Computed values

Task: estimate the GFN1-xTB (tight binding) result for orthorhombic AlB4N3P2 (space group Fmm2, orthorhombic).
Answer: volume 13.6 Å³/atom

Q: What does BEEF-vdW give for monoclinic CdSn5Te6 (space group C2/m, monoclinic)?
A: The volume is 33.3 Å³/atom.

Task: estimate the PET-OMat-S (machine-learned potential) result for RuRe3 (space group P21/m).
Answer: volume 14.8 Å³/atom

Task: estimate the PBEsol result for rhombohedral Pb7Se3Te4 (space group R-3m, rhombohedral) ([0001] axis strained uniaxially by -1.6%).
Answer: volume 31.0 Å³/atom

Q: What does LDA give for half-Heusler HfPtPb?
A: The volume is 21.2 Å³/atom.

Task: estimate the PBEsol result for monoclinic CoInNi4 (space group Pm, monoclinic).
Answer: volume 11.9 Å³/atom

Task: estimate the HSE06 result for Ta2CuCo3Ni2 (space group Cmmm).
Answer: volume 11.9 Å³/atom

Task: estimate the r2SCAN result for tetragonal MgIn2SiN4 (space group I-42m, tetragonal) ((001)-plane biaxial strain: +0.8%).
Answer: volume 13.0 Å³/atom